First-principles data

Cs2Pb2STe2 (C2/m) / GAM / CBM effective mass 0.68 mₑ